{"compound": "AgAlCl4", "space_group": "I-4", "method": "HSE06", "theoretical lowest direct bandgap [eV]": 5.33, "theoretical fundamental gap including spin–orbit effects [eV]": 5.14}
{"compound": "Ca6VO8", "space_group": "Fm-3m", "method": "r²SCAN+U", "remark": "the magnetic order is undecided", "site magnetic moment (max.) [μB]": 0.83, "J_s [T]": 0.06, "FM stabilisation energy against the most favourable competing order [meV per magnetic atom]": 0.0}
{"compound": "CaCd2Se3", "space_group": "Imm2", "method": "strained cells' levels (r²SCAN, without spin-orbit coupling)", "conduction-band deformation potential [eV]": 2.7}
{"compound": "CaNb2O4", "space_group": "Pbcm", "method": "r²SCAN", "remark": "without LO-TO splitting", "ω_max(Γ) [cm^-1]": 708}
{"compound": "CrB2", "space_group": "R-3m", "method": "r²SCAN", "remark": "the magnetic order is undecided", "magnetic moment per atom [Bohr magnetons per atom]": 0.0}
{"compound": "Sr3(BO3)2", "space_group": "R-3c", "method": "HSE06", "theoretical energy gap [eV]": 6.3}
{"compound": "CsLaS2", "space_group": "R-3m", "method": "r²SCAN", "volumetric mass density [g cm⁻³]": 4.24, "decomposition energy (negative if stable) [meV/atom]": -142, "E_coh per atom [eV/atom]": 4.81}
{"compound": "LaMg4Ag2", "space_group": "P4_2/mnm", "system": "(100) facet", "method": "r²SCAN", "electron work function [eV]": 3.1}
{"compound": "ScSbS3", "space_group": "Pnma", "system": "element: S", "method": "the Bethe-Salpeter equation for an X-ray absorption spectrum (on r²SCAN's bands)", "remark": "at one of S's 3 sites", "Bethe–Salpeter S 1s photoabsorption cross section at the lowest-energy peak [Mb]": 0.23}
{"compound": "Pd2As", "space_group": "Cmc2_1", "method": "r²SCAN, quasi-harmonic to first order", "mean linear thermal expansion coefficient at 300 K from r2SCAN [ppm/°C]": 7.25, "linear thermal expansivity α averaged from 300 K to 1000 K using the r2SCAN meta-GGA [ppm/°C]": 7.6, "thermodynamic Gruneisen parameter γ_th at T = 300 K from the r2SCAN meta-GGA": 1.00, "r2SCAN thermal pressure coefficient at 300 K [MPa/K]": 2.58}
{"compound": "Ti3AlC2", "space_group": "P63/mmc", "method": "phonons alone in r²SCAN, at 300 K", "electron MFP at 300 K (r²SCAN, incl. SOC correction if any) [nm]": 12.2, "phonon-limited electrical resistivity at 300 K (r2SCAN, including any spin-orbit correction) [uOhm cm]": 16.91}
{"compound": "CaSnCl4", "space_group": "C2/m", "system": "(20-1) facet", "method": "r²SCAN", "surface energy [J/m2]": 0.1}